Q: What does RPBE at r2SCAN's lattice give for a Zr–O defect pair (Zr_Si–O_i) in alpha-quartz silica (charge -2, C1 symmetry, atom: the defect's O, with 1 Si and 1 Zr as neighbours) (remark: further local modes may be missing)?
A: The Einstein wavenumber ν̃_E in the stiffest direction with the remaining atoms held fixed is 775 1/cm.

Q: What does RPBE at r2SCAN's lattice give for a N–vacancy defect pair (N_C–Va_C) in 4H-silicon carbide (P63mc) (4H polytype, charge 0, Cs symmetry, atom: the defect's N, with 3 Si as neighbours)?
A: The Einstein wavenumber ν̃_E in the stiffest direction with the remaining atoms held fixed is 693 1/cm.

Task: estimate the r2SCAN meta-GGA result for C on N's site next to P on Si's site in β-Si3N4 (P63/m) (charge +1, Cs symmetry, atom: the defect's C, with 1 P and 2 Si as neighbours).
Answer: Einstein wavenumber ν̃_E in the stiffest direction with the remaining atoms held fixed 910 1/cm, second-highest vibrational wavenumber from the single-atom partial Hessian (all other atoms frozen) 866 1/cm and Einstein wavenumber along the softest principal axis (all other atoms fixed) 445 1/cm

Q: What does r2SCAN meta-GGA give for C on Si's site next to In on Si's site in diamond cubic Si (Fd-3m) (charge -1, C3v symmetry, atom: the defect's C, with 3 Si and 1 In as neighbours)?
A: The Einstein wavenumber ν̃_E in the stiffest direction with the remaining atoms held fixed is 615 1/cm, the second-highest vibrational wavenumber from the single-atom partial Hessian (all other atoms frozen) is 610 1/cm and the Einstein wavenumber along the softest principal axis (all other atoms fixed) is 497 1/cm.

Q: What does r2SCAN meta-GGA give for an In–H defect pair (In_Hf–H_i) in monoclinic hafnium oxide (charge 0, C1 symmetry, atom: the defect's H, with 1 O and 1 Hf as neighbours)?
A: The Einstein wavenumber ν̃_E in the stiffest direction with the remaining atoms held fixed is 3472 1/cm, the second-highest vibrational wavenumber from the single-atom partial Hessian (all other atoms frozen) is 908 1/cm and the Einstein wavenumber along the softest principal axis (all other atoms fixed) is 735 1/cm.